Pt<sub>4</sub>Sn (space group I4/m, no. 87) was studied in r2SCAN, where its density of states at the Fermi level with spin-orbit coupling equals 0.68 per eV per atom.